crystal; symmetry; theory; lowest optical phonon at the zone centre (negative if imaginary) [cm⁻¹]
Ga2Ni2Sr; Fddd; PET-OMat-S (machine-learned potential); 52.55
Ni2ScGe3; I4/mmm; DFT-PBEsol; 63.17
RhLaAsO; P4/nmm; MACE-MPA-0 (machine-learned potential); 58.12
ZrCuF6; C2/m; SevenNet-0 (machine-learned potential); -50.98
Zr5Mg4; I4/mmm; DFT-PBEsol; 117.5
AuPdYMg; F-43m; DFT-PBEsol; 66.41
Bi3SbS6; Cmc21; PET-MAD-S 1.6 (machine-learned potential); -26.02
BaIrSnGe; P4/nmm; PET-MAD-S 1.6 (machine-learned potential); -47.70